Calculated properties

HSEsol gives rhombohedral YLu₃O₆ (space group R3, #146) a calculated bandgap energy of 5.52 eV.
GGA-PBE gives a neutral O vacancy (V_O) (site 5 of 6) in tetragonal ordered W₀.₇₅Mo₀.₂₅O₃ (space group P4, #75) (32 atoms per supercell, pure elements as reference) (remark: doubtful: it includes the strain energy of another functional's geometry) a ΔEf of 2.79 eV.
GGA-PBE predicts that P replacing C (P_C) (next to 3 C and 1 Si) in cubic SiC₇ (space group P4̄3m, #215) (1 in every 28 substituted) has a unit cell dimension a of 3.863 angstrom, a ⟨dNN⟩ (dopant site, 4-fold coordination) of 1.867 angstrom and a relative change in volume per atom of 4.249 %.
PBE+D3(BJ) predicts that orthorhombic AgLiS(100) surface (space group Cmcm, #63) (9.0 Å thick film) has an electron affinity of 2.98 eV.
GGA-PBEsol predicts that rhombohedral Ga₂NP(112̄0) surface (space group R3m, #160) (7.1 Å thick film) has an electron affinity of 4.41 eV.
GGA-PBEsol gives rhombohedral ordered Ta₀.₅Nb₀.₅C(112̄0) surface (space group R3̄m, #166) (4.7 Å thick film) a mean density of states in a window of roughly ±0.2 eV centred on EF of 0.593 states/eV per atom.
optB88-vdW predicts that CsRb3H4 (space group Pm-3m) has a formation energy from the elements of -0.29 eV/atom.
AM05 gives Ga2AlB2P5 (space group R3m) an electron effective mass m* of 0.44 m0.
r²SCAN gives a neutral I vacancy (V_I) (8-fold site) in tetragonal Li₄SrSe₂I₂ (space group P4/mmm, #123) (36-site supercell) a net spin magnetic moment per cell of 1 μ_B and a largest atomic spin magnetic moment of 0.009 μ_B.
HSEsol gives wurtzite silicon carbide(101̄0) surface (10.7 Å thick hydrogen-passivated film) an ionisation energy of 5.59 eV.
PW91 predicts that alpha-cristobalite silica (space group P4₃2₁2, #96) has a calculated widest gap in the density of states around EF of 5.816 eV and a calculated energy gap between occupied and unoccupied states of 5.816 eV. Experimentally, SiO2 (phase not stated) has a band gap of 9.0 eV (300 K).
GGA-PBEsol predicts that hexagonal NbMoN₂ (space group P6₃/mmc, #194) has a mean density of states in a window of roughly ±0.2 eV centred on EF of 0.349 states/eV per atom.
PW91 gives rhombohedral PtTe(101̄1) surface (space group R3̄m, #166) (13.5 Å thick film) a workfunction of 4.67 eV.
GGA-PBEsol predicts that a 2D form of WMoSeSTe₂ (remark: doubtful) has an ionisation energy of 5.62 eV.
r²SCAN gives rhombohedral ordered SnSe₁.₇₅S₀.₂₅ (space group R3m, #160) (remark: doubtful: it includes the strain energy of another functional's geometry) a formation energy from the elements of -0.43 eV/atom.
r²SCAN+rVV10 gives monoclinic Sn₂Pt₂S₃Se₅ (space group Pm, #6) an orientationally averaged effective hole mass (harmonic average) of 0.441 m0.